Computed values

r2SCAN+rVV10 predicts that HF adsorbed on α-cristobalite SiO2(101) with 4.9 OCH3 per nm² (coverage 0.61 per nm², intact) has an E_def(surface) of 0.06 eV, an energy cost of distorting the adsorbate from its free geometry to its adsorbed geometry of 0.04 eV, an adsorbate-surface interaction energy E_int at the adsorbed geometry of -0.66 eV, an adsorption energy contribution from nonlocal vdW correlation of -0.07 eV, a ΔE_ZPE on adsorption of 0.08 eV and a highest harmonic wavenumber of the adsorbate of 3385 1/cm.